formula	system	functional	remark	result
decomposition of surface-bound CH₂N to surface-bound HCN and hydrogen adatom on Mo(111)	-	harmonic transition-state theory on r2SCAN+rVV10//rev-vdW-DF2	the same calculation in rev-vdW-DF2 missed its lab check on barriers	log10 of the forward rate coefficient in s⁻¹ at 200 °C 9.7; log10 of the forward rate coefficient in s⁻¹ at 300 °C 10.4; log10 of the forward rate coefficient in s⁻¹ at 400 °C 10.8; log10 of the backward rate constant in site⁻¹ s⁻¹ at 300 °C and unit coverages 3.6
reaction TaNF* → TaN* + F* on N-terminated ε-TaN(10-11)	-	harmonic transition-state theory on rev-vdW-DF2	this method missed its lab check on barriers	log10 of the forward rate coefficient in s⁻¹ at 200 °C 2.3; log10 of the forward rate coefficient in s⁻¹ at 300 °C 4.1; log10 of the forward rate coefficient in s⁻¹ at 400 °C 5.3; log10 of the backward rate constant in site⁻¹ s⁻¹ at 300 °C and unit coverages 6.9
the reaction cyclo[C(CH2CH3)CH2CH2CH2CH2CH2]* → cyclo[C(CH2CH3)CH2CH2CH2CH2CH]* + H* on Ru(10-15)	-	harmonic transition-state theory on rev-vdW-DF2	this method missed its lab check on barriers	log10 of the forward rate coefficient in s⁻¹ at 200 °C 11.5; log10 of the forward rate coefficient in s⁻¹ at 300 °C 11.8; log10 of the forward rate coefficient in s⁻¹ at 400 °C 12.1; log10 of the backward rate constant in site⁻¹ s⁻¹ at 300 °C and unit coverages 4.6
the reaction Rh(acac)(CO)2* + O* → Rh(CH3C(O)CHC(CH2)O)(CO)2* + OH* on Rh(111) precovered with 7.6 O per nm²	1.57 nm² cell, acac: acetylacetonate	harmonic transition-state theory on RPBE//rev-vdW-DF2	the layer rearranges into a higher form than its reference, and a lower one may exist; the search may have missed a lower arrangement of the layer; may be too fast, as any rise to the separated fragments isn't counted	200 °C forward rate constant per site at unit coverages, log10(k/s⁻¹) -0.2; 300 °C forward rate constant per site at unit coverages, log10(k/s⁻¹) 2.0; 400 °C forward rate constant per site at unit coverages, log10(k/s⁻¹) 3.5